Calculated properties

compound  theory  mean electron mass [m_e]  expt.
zinc-blende ZnSe  PBEsol+D3(BJ)  0.10  electron mass = 0.14 m_e (zincblende)